| Formula | Symmetry | System | Method | Result |
|---|---|---|---|---|
| Ti-Cr compound Ti$_4$Cr | I4/m, tetragonal | -1.5% biaxial strain in the (001) plane | HSE06 | calculated band gap 0.00 eV |
| Mo-Ru-Ni compound MoRuNi$_2$ | Pmm2, orthorhombic | - | revTPSS | volume 12.3 Å³ per atom |
| Na$_2$Li$_3$InO$_4$ (sodium lithium indium oxide) | C2, monoclinic | - | HSE06 | volume 12.3 Å³ per atom |
| MgZn$_2$Se$_3$ (magnesium zinc selenide) | I-4m2, tetragonal | -2% biaxial strain in the (001) plane | optPBE-vdW | energy relative to the unstrained cell 4.046 meV/atom; mean in-plane stress, positive in tension -1.283 GPa |